DFT results

r2SCAN with HSE06 band edges gives magnesium incorporated on the copper sublattice in ordered CuGaTe0.5S1.5 (space group #5) (remark: further charges may be stable) a (-/+) charge transition level above the VBM of 1.69 eV and a (-/+) charge transition level below the CBM of 0.08 eV. r2SCAN with HSE06 band edges gives interstitial F in hexagonal RbMgF3 (space group P63/mmc) a (0/+) charge transition level above the VBM of 1.53 eV, a (0/+) charge transition level below the CBM of 7.76 eV, a (-/0) charge transition level above the VBM of 3.31 eV and a (-/0) charge transition level below the CBM of 5.99 eV. DD-RSH-CAM predicts that indium incorporated on the aluminum sublattice in α-aluminum oxide (space group #167) has a (2-/0) charge transition level above the VBM of 8.90 eV and a (2-/0) charge transition level below the CBM of 1.16 eV. r2SCAN+rVV10 with HSE06 band edges gives the antimony vacancy in ordered GaSb0.75As0.25 (space group #215) a (-/+) charge transition level above the VBM of 0.15 eV and a (-/+) charge transition level below the CBM of 0.32 eV.